Simulation summary

DFT-r2SCAN predicts that ZnO (zinc monoxide) [F-43m] (uniaxial strain ε = +2.4% along [110]) has a hole mass (harmonic mean over directions) of 0.495 m_e, an energy relative to the unstrained cell of 2.304 meV/atom and a uniaxial stress, positive in tension of 2.686 GPa. Experimentally, unstrained ZnO (wurtzite, P63mc) has a hole mass of 0.59 m_e (single value).
DFT-PBEsol gives zinc-blende ZnSe (uniaxial strain ε = -1% along [001]) a hole mass (harmonic mean over directions) of 0.215 m_e, an energy relative to the unstrained cell of 0.373 meV/atom and a uniaxial stress, positive in tension of -0.484 GPa. As measured, unstrained ZnSe (zincblende, F-43m) has a hole mass of 0.6 m_e (300 K).
DFT-PBEsol gives BeZn2S3 [P3m1] (+3% (10-10) biaxial strain, out-of-plane dimension fixed) a hole mass (harmonic mean over directions) of 0.440 m_e, an energy relative to the unstrained cell of 17.90 meV/atom and a mean in-plane stress, positive in tension of 5.308 GPa.
DFT-PBEsol gives NaMgAs [P4/nmm] a hole mass (harmonic mean over directions) of 0.253 m_e.
DFT-PBE predicts that anatase (titanium(IV) oxide) (under an applied pressure of 5 GPa) has a hole mass (harmonic mean over directions) of 1.449 m_e. When TiO2 (anatase, I41/amd) at ambient pressure is measured, the hole mass is 0.8 m_e (298 K).
DFT-r2SCAN gives NaSbF6 (sodium antimony hexafluoride) [Fm-3m] (uniaxial strain ε = +3% along [111]) (remark: doubtful) a hole mass (harmonic mean over directions) of 4.844 m_e and a uniaxial stress, positive in tension of 0.404 GPa.
PBE+D4 predicts that calcite-type magnesium carbonate (-0.5% equibiaxial strain in (0001)) has a hole mass (harmonic mean over directions) of 3.326 m_e, an energy relative to the unstrained cell of 0.385 meV/atom and a mean in-plane stress, positive in tension of -1.342 GPa.
TASK gives otavite (cadmium(II) carbonate) a hole mass (harmonic mean over directions) of 1.480 m_e.
LAK predicts that zinc-blende cadmium(II) telluride [F-43m] (under an applied pressure of 4.5 GPa) has a hole mass (harmonic mean over directions) of 0.231 m_e. In experiments on CdTe (F-43m) at ambient pressure, the hole mass is 0.63 m_e.
LAK gives rhombohedral lithium metaniobate [R3c] (under an applied pressure of 16 GPa) (remark: doubtful) a hole mass (harmonic mean over directions) of 1.652 m_e.
TASK gives rock-salt calcium monoselenide a hole mass (harmonic mean over directions) of 0.478 m_e.
AM05+SOC gives ordered Al0.25In0.75N [P-43m] (remark: doubtful) a hole mass (harmonic mean over directions) of 0.954 m_e.